Simulation summary

formula & symmetry & case & theory & remark & net magnetic moment of the simulation cell (spin only) [μ_B] & maximum atom-resolved spin moment [μ_B] \\
\hline
rock-salt lead telluride & Fm-3m & Mo$_\text{Pb}$ defect, 1-in-16 replacement & GGA-PBEsol & doubtful: the moment doesn't fit the electron count, so bands are partly filled on this k-mesh & 3.251 & 2.296 \\
Sc$_3$PdAg$_3$O$_8$ & C2/m & V$_\text{Sc}^{×}$ defect (site 2 of 2), supercell size: 30 atoms & r²SCAN+rVV10 & - & 3 & 0.649 \\
sphalerite-type cadmium telluride & - & Mo$_\text{Cd}$ defect, 1-in-16 replacement & r²SCAN & doubtful: a missing or small moment may come from starting with too little spin, or none & 0.001 & 0.000 \\
magnesium metavanadate & C2/c & Cu$_\text{Mg}$ defect, 1-in-4 replacement & GGA-PBEsol & - & 1 & 0.599 \\
Zn$_3$Ga$_2$Si$_3$N$_8$ & Cmm2 & Zn$_\text{Ga}^{×}$ defect (next to 2 N), supercell size: 32 atoms & PBEsol+U & doubtful & 0.333 & 0.113 \\
perovskite potassium tantalate & - & W$_\text{Ta}$ defect, 1-in-8 replacement & BEEF-vdW & doubtful & 0.332 & 0.078 \\
NbCoGe & F-43m & W substituting for Nb, 1 in 8 & TASK & doubtful: the moment doesn't fit the electron count, so bands are partly filled on this k-mesh & 0.556 & 0.096 \\
ordered CdS$_{0.75}$Te$_{0.25}$ & P-4m2 & V$_\text{Cd}^{×}$ defect (next to 2 S and 2 Te), supercell size: 32 atoms & optB86b-vdW & doubtful: the moment doesn't fit the electron count, so bands are partly filled on this k-mesh & 0.698 & 0.127 \\